First-principles data

We ran PET-OMat-S (machine-learned potential) on CsKCd2P2 [P-3m1] and found that its mean atomic volume is 31 Å3/atom.

We ran DFT-r2SCAN on Mg6ZnAl [Amm2] and found that its mean atomic volume is 20 Å3/atom.